Compound & Symmetry & Case & experimental value & Method & Remark & Result \\
\hline
BiV2SbO8 & C2 & - & - & DD-r2SCANH with spin-orbit coupling & - & computed band-gap energy 4.31 eV \\
monoclinic ScV2MoC3H & C2/m & - & - & r2SCAN & - & shear modulus 125 GPa; modulus of elasticity 306 GPa \\
orthorhombic BeIr3MoSi2 & Pnma & - & - & PBEsol & - & D_calc 13.83 g/cm^3; energy relative to competing phases 113 meV atom⁻¹; DOS at the Fermi level 0.39 per eV per atom \\
monoclinic Pt6SbAsTe2 & P2_1/m & - & - & r2SCAN+D4 & - & formation enthalpy -0.30 eV per atom \\
orthorhombic MoOF3 & Imm2 & temperature: 300 & - & Boltzmann equation in r2SCAN+U+rVV10 & - & vdW-corrected r2SCAN+U average fractional phonon linewidth at 300 K 3.4 %; relative contribution of phonon coherences to the lattice thermal conductivity at 300 K (BTE, r2SCAN+U) 4.95 % \\
cubic LiB & Fd-3m & - & - & r2SCAN & - & mean atomic volume 7.0 Å³/atom \\
rhombohedral Th4Al6La3NaSi6O10 & R3m & - & - & HSE06 & - & computed band-gap energy 0.00 eV \\
Pt5InAs & P4/mmm & - & - & r2SCAN & - & net spin moment 0.00 Bohr magnetons per atom \\
orthorhombic SnTi4PbBa2O12 & Pmm2 & - & - & HSE06 & - & computed Eg^SOC 2.74 eV \\
tetragonal Mo2V2H & P-4m2 & - & - & r2SCAN & - & net spin moment 0.00 Bohr magnetons per atom \\
orthorhombic SnB4S7 & Pmn2_1 & - & - & r2SCAN & - & D_calc 3.28 g/cm^3; energy relative to competing phases 16 meV atom⁻¹; E_coh 4.54 eV per atom \\
hexagonal Nb3TaS8 & P-6m2 & - & - & r2SCAN, from the optical spectrum & - & plasma frequency ωp of the free electrons 2.89 eV \\
VB4 & Immm & - & - & r2SCAN & - & net spin moment 0.00 Bohr magnetons per atom \\
orthorhombic SnS & Pca2_1 & - & SnS (orthorhombic, Pnma): smallest direct gap = 1.3 eV & r2SCAN+rVV10 & - & computed Eg^dir 0.82 eV \\
rhombohedral SnBiSe3 & R3m & - & - & r2SCAN+rVV10 & - & formation enthalpy -0.39 eV per atom \\
Ti4NbCN4 & R3m & - & - & r2SCAN & - & shear modulus 193 GPa; modulus of elasticity 475 GPa \\
tetragonal V2O5 & P4 & - & V2O5 (Pmmn): band gap = 2.4 eV & HSE06 & - & computed band-gap energy 2.66 eV \\
KAsTeS & Cc & - & - & HSE06 & - & computed Eg^dir 1.13 eV \\
orthorhombic BiCO3F & Amm2 & - & - & rev-vdW-DF2 & - & D_calc 6.18 g/cm^3; energy relative to competing phases 1 meV atom⁻¹ \\
monoclinic Bi17K15O32 & C2 & - & - & r2SCAN+rVV10 & - & mean atomic volume 18.5 Å³/atom \\
LiGaWMo2O8 & Cmc21 & - & - & HSE06 & - & computed Eg^dir 3.02 eV; computed Eg^SOC 2.95 eV; D_calc 6.94 g/cm^3; energy relative to competing phases -11 meV atom⁻¹ \\
rhombohedral InBiSi2Te6 & R3 & - & - & HSE06 & - & computed band-gap energy 1.30 eV \\
rhombohedral WTiZnLiO6 & R3 & - & - & r2SCAN+rVV10 & - & mean atomic volume 10.4 Å³/atom \\
orthorhombic Au3Ag2Rb & Cmmm & - & - & r2SCAN & - & D_calc 11.06 g/cm^3; energy relative to competing phases 38 meV atom⁻¹; E_coh 2.95 eV per atom; DOS at the Fermi level 0.23 per eV per atom \\
monoclinic MgAlBO6C & P2/c & - & - & r2SCAN+rVV10 & - & D_calc 3.34 g/cm^3; energy relative to competing phases 41 meV atom⁻¹; E_coh 6.26 eV per atom \\
trigonal NbTi3Hf2C2N4 & P-3m1 & - & - & PBEsol & - & B0 280 GPa \\
monoclinic TbB3O6 & C2 & - & - & r2SCAN & 4f levels left out & computed band-gap energy 5.58 eV \\
chalcopyrite AlCuS2 & - & - & band gap = 3.49 eV (chalcopyrite) & HSE06 & - & computed Eg^dir 3.16 eV \\
tetragonal BiBaF & P4/nmm & - & - & r2SCAN+rVV10, from the optical spectrum & - & plasma frequency ωp of the free electrons 5.74 eV \\
rhombohedral Al2Zn2Y3Ge4As & R3m & - & - & r2SCAN & - & B0 80 GPa \\
triclinic Mo2RbO4 & P1 & temperature: 900, bands: hse06, carriers: electrons, doping: 19 & - & r2SCAN's bands fitted to HSE06's (with spin-orbit coupling) & - & Eg of the adopted band structure in HSE06 with spin-orbit interaction 1.14 eV \\
tetragonal Rh2Mo5Ti3 & P4/mmm & - & - & r2SCAN & - & net spin moment 0.00 Bohr magnetons per atom \\